DFT (r2SCAN) run on CFe2Ge2YZr (Cm, monoclinic) finished: ⟨dNN⟩ (Zr site, 2-fold coordination) = 2.448 Å